Computed values

At the r²SCAN level, CoPtCu2 (P4mm) shows a total magnetic moment per atom of 0.52 μ_B/atom.
According to r²SCAN, NbW (P4/nmm) has a density of electronic states g(E) within roughly 0.4 eV on either side of the Fermi level of 0.663 states/eV per atom.
According to r²SCAN, a substitutional Pt impurity at the Si site in Zn2SiO4-II (substituted fraction x = 1/4) (remark: doubtful) has a substitution energy E_sub of 10.98 eV.
At the PBEsol level, Zr3SnO8 (P-43m) shows a formation enthalpy of -3.07 eV atom⁻¹.
At the PBEsol level, Nb3In (P4/mmm) shows a density of electronic states g(E) within roughly 0.4 eV on either side of the Fermi level of 0.653 states/eV per atom, a Hill-averaged shear modulus GH of 63.12 GPa, an E_Hill of 166.7 GPa, an elastic tensor component C11 of 236.3 GPa, an elastic tensor component C12 of 131.6 GPa and an elastic tensor component C13 of 118.0 GPa.
At the SevenNet-0+D3(BJ) (machine-learned potential) level, a (11-20)-oriented ordered Hg0.6Zn0.4Te surface (R3m) (9.0 Å thick film) shows a surface energy per unit area of 0.28 J/m2.
At the PBEsol level, a (010)-oriented NpPt surface (Cmcm) (10.3 Å thick film) shows a surface energy per unit area of 1.25 J/m2.
At the SOGGA level, La5TlSe3S (Cm) shows a formation enthalpy of -1.69 eV atom⁻¹.